First-principles data

- HF2⁻-mediated Si–N bond breaking in the SiF3-NHSiH3 cluster model of silicon nitride in water, 6 added explicit waters, c(etchant) = 1 mol/L, along the associative path: PBE0-D3(BJ)/SMD//B3LYP-D4 (remark: this method missed its lab check) Gibbs free energy of the reactant complex relative to the separated reactants at 25 °C 30.6 kJ/mol, Gibbs energy change from the separated reactants to the first intermediate (adduct) at 25 °C 4.6 kJ/mol, G(TS2, 4 H transfers) − G(separated reactants) at 25 °C 6.6 kJ/mol, relative Gibbs energy of the adduct INT2 (25 °C, separated reactants as zero) 0.6 kJ/mol, free energy of the third transition state (2 hydrogen transfers) relative to the isolated reactants at 25 °C 4.0 kJ/mol, ΔG(INT3, adduct) vs. separated reactants at 25 °C -6.7 kJ/mol